We ran PBEsol on a 2D sheet of tantalum tin telluride (TaSnTe4) (biaxial strain ε∥ = +1%) and found that its work function Φ is 5.02 eV.